Formula	Symmetry	System	Theory	Remark	Result
CdGaPS	R3m	-	r2SCAN	signs depend on the cell's orientation	ionic part of the EO coefficient r33 0.13 pm/V; ionic part of the EO coefficient r22 -0.27 pm/V; ionic part of the EO coefficient r51 0.12 pm/V; ionic part of the EO coefficient r13 -0.15 pm/V
triclinic Cu3K2Ge5O14	#2	-	r2SCAN and HSE06	-	electronic contribution to the dielectric constant 3.08; ionic contribution to the dielectric constant 5.03; refractive index n 1.76; n_max − n_min 0.125; sub-gap reflectivity R 0.075; electronic polarisability 31.9 Å³ per formula unit
trigonal Zn4MgO5	#156	at 600 K	r2SCAN	-	phonon frequency at which cumulative κ_lat reaches 50% of the total 84 cm⁻¹; phonon frequency at which cumulative κ_lat reaches 90% of the total 226 cm⁻¹
triclinic Ta2Sr6O11	#1	-	r2SCAN	signs depend on the cell's orientation	piezoelectric stress coefficient e21 0.04 C m⁻²; piezoelectric stress coefficient e22 -0.17 C m⁻²; piezoelectric stress coefficient e23 0.08 C m⁻²; piezoelectric stress coefficient e24 -0.01 C m⁻²; piezoelectric stress coefficient e25 -0.09 C m⁻²; piezoelectric stress coefficient e26 -0.03 C m⁻²
orthorhombic MgCs2H4	#62	-	r2SCAN	-	one-dimensional rms displacement of Cs atoms at 298 K 0.179 angstrom; one-dimensional rms displacement of Mg atoms at 298 K 0.153 angstrom; one-dimensional rms displacement of H atoms at 298 K 0.250 angstrom
triclinic AlGaZnTeSe3	#1	at 300 K	r2SCAN+rVV10	-	a-axis lattice thermal conductivity 7.1 W m⁻¹ K⁻¹; lattice thermal conductivity along [010] 7.1 W m⁻¹ K⁻¹; phonon thermal conductivity parallel to c 9.0 W m⁻¹ K⁻¹
Ta5Sb4	I4/m	-	r2SCAN	-	max. phonon frequency 227 cm⁻¹; average phonon wavenumber 140 cm⁻¹; θD (from mean phonon frequency) 269 K; widest gap in the phonon density of states 0 cm⁻¹; vibrational zero-point energy 26.1 meV/atom; specific isochoric heat capacity cv at T = 298 K 0.155 kJ/(kg K)
TlSrVO4	P212121	-	r2SCAN	-	frequency of the strongest IR mode 789 cm⁻¹; IIR of the strongest band 1384 km/mol; total infrared intensity 4885 km/mol; max. polar LO freq. 893 cm⁻¹
monoclinic Mo2LiSbO8	#15	-	r2SCAN	-	electron polaron coupling constant α 4.39; stabilisation energy of the electron polaron 306 meV; Fröhlich coupling constant α for holes 4.38; polaronic binding energy of a hole 310 meV; mean energy of the longitudinal polar phonons 66 meV
Li2BaMnV2O8	P-3	-	r2SCAN+U	-	magnetization M 0.00 μB/atom
AlGeO3	P-31m	electrons	HSE06 + spin-orbit coupling	-	Seebeck coefficient α for a doping density of 1e+18/cm³ at 600 K -475 uV/K; Seebeck coefficient α for a doping density of 1e+19/cm³ at 600 K -280 uV/K; Seebeck coefficient α for a doping density of 1e+20/cm³ at 600 K -112 uV/K
infinite-layer FeSrO2	-	-	r2SCAN+U	-	one-dimensional rms displacement of Sr atoms at 0 K 0.039 angstrom; one-dimensional rms displacement of Fe atoms at 0 K 0.040 angstrom; one-dimensional rms displacement of O atoms at 0 K 0.060 angstrom
tetragonal Bi5Co5Nb4	#82	at 600 K	r2SCAN	-	a-axis lattice thermal conductivity 3.4 W m⁻¹ K⁻¹; lattice thermal conductivity along [010] 3.4 W m⁻¹ K⁻¹; phonon thermal conductivity parallel to c 4.0 W m⁻¹ K⁻¹
willemite-type Zn2GeO4	-	-	r2SCAN	-	electron polaron coupling constant α 1.59; stabilisation energy of the electron polaron 90 meV; electron polaron mass 0.41 m_e; Fröhlich coupling constant α for holes 6.56; mean energy of the longitudinal polar phonons 56 meV
hexagonal CuNi	#194	-	r2SCAN	-	mean vibrational wavenumber of the Ni sublattice 197 cm⁻¹; mean vibrational wavenumber of the Cu sublattice 191 cm⁻¹
YbAuSb	P63mc	-	r2SCAN	without LO-TO splitting	highest Γ-point phonon frequency 139 cm⁻¹